trigonal Ta₅NbC₆ (P3̄m1), V_Nb⁰ center, supercell of 48 atoms / BEEF-vdW / density of electronic states g(E) within roughly 0.4 eV on either side of the Fermi level: 0.305 states/eV per atom
triclinic Y₃CuAl₃ (P1̄) / LDA / density of electronic states g(E) within roughly 0.4 eV on either side of the Fermi level: 0.915 states/eV per atom
hexagonal Ti₆CuAlGa (P6̄) / BEEF-vdW / density of electronic states g(E) within roughly 0.4 eV on either side of the Fermi level: 1.181 states/eV per atom / alloy formation enthalpy from the P6̄2m parent compounds Ti₆CuGa₂ and Ti₆CuAl₂: 0.128 meV atom⁻¹
orthorhombic Ba₅Ag₃ (Fmmm), Cu_Ag center (10-fold site), sublattice concentration 1/12 / r2SCAN / density of electronic states g(E) within roughly 0.4 eV on either side of the Fermi level: 0.982 states/eV per atom
cubic CuGa₅O₈ (F4̄3m), N_O center (next to 4 Ga), sublattice concentration 1/16 / r2SCAN+D4 / density of electronic states g(E) within roughly 0.4 eV on either side of the Fermi level: 0.157 states/eV per atom / spin polarization ratio near the Fermi energy: -89.93 % / net magnetic moment of the simulation cell (spin only): 1 μB / max. atomic spin moment m_s: 0.420 μB
tetragonal Ta₂Mo₃ (P4/mmm), Nb_Mo center (site 2 of 4), doped with 16.7% niobium / LDA+SOC / density of electronic states g(E) within roughly 0.4 eV on either side of the Fermi level: 0.749 states/eV per atom
Ti4Al3 (Cmmm), Zn substituting for Al, 1 in 12 / vdW-DF-C09 / density of electronic states g(E) within roughly 0.4 eV on either side of the Fermi level: 0.720 states/eV per atom
tetragonal Ti₅Ru₄Al (P4/mmm), Hᵢ⁰ center, supercell of 40 atoms / SG4 / density of electronic states g(E) within roughly 0.4 eV on either side of the Fermi level: 0.536 states/eV per atom